Compound & Case & Method & Remark & net GPC (Ru, 100 °C) [atoms/nm²] & net GPC (Ru, 200 °C) [atoms/nm²] & net GPC (Ru, 300 °C) [atoms/nm²] & net GPC (Ru, 400 °C) [atoms/nm²] \\
\hline
Ru thermal ALD on Ru(0001) with Ru(PF3)5 as the precursor and N2H4 as the co-reactant & doses: 10 Pa for 2 s then 100 Pa for 10 s, with 5 s purges & a mean-field microkinetic model on optB88-vdW//rev-vdW-DF2 (worse than guessing on published processes) & this model missed its lab check; no growth of Ru; that may be false, as this functional puts deposition too far uphill & 0.00 & 0.00 & 0.00 & 0.00 \\